Computed values

Er2RhSi2 (C2/m) by r²SCAN → mass per unit volume 8.63 g/cm^3, decomposition energy (negative if stable) 2 meV/atom, N(E_F) 0.52 per eV per atom
ZnO (Pm-3n) by r²SCAN → mass per unit volume 4.67 g/cm^3, cohesion energy 3.69 eV/atom [measured: ZnO (P63mc): cohesive energy 3.78 eV per atom (printed per chemical bond, four bonds per atom pair); ZnO (hexagonal (6mm), P63mc): density 5.68 g/cm³ (single crystal)]
Fe-Pt-Cu compound FePt₂Cu (P4/mmm, tetragonal) by r²SCAN → mass per unit volume 15.45 g/cm^3, decomposition energy (negative if stable) 39 meV/atom, cohesion energy 5.27 eV/atom, N(E_F) 0.52 per eV per atom [measured: density 15.6 g/cm³ (tulameenite, calculated from lattice constants, X-ray cell)]
niobium boride Nb₄B (P4₂/mnm, tetragonal) by r²SCAN → mass per unit volume 8.17 g/cm^3, decomposition energy (negative if stable) 55 meV/atom, cohesion energy 6.69 eV/atom, N(E_F) 0.82 per eV per atom